| crystal | case | theory | remark | adsorption energy penalty vs. the clean surface (positive = weaker binding) [eV] |
|---|---|---|---|---|
| BH2 on acac-precovered Rh(211) (1.7 acac/nm²) | 1.78 nm² cell, acac: acetylacetonate | rev-vdW-DF2 | this method missed its lab check on clean surfaces; an adsorbed state may be short-lived; the clean surface's cell may differ in width | 0.05 |
| AlH(CH3)2 adsorbed on the Al/Sc-terminated (111) surface of Al3Sc precovered with 2.5 Me-amd per nm² | 2.03 nm² cell, Me-amd: N,N'-dimethylacetamidinate | r2SCAN+rVV10//rev-vdW-DF2 | the same calculation in rev-vdW-DF2 missed its lab check on clean surfaces; an adsorbed state may be short-lived; the clean surface's cell may differ in width | -0.09 |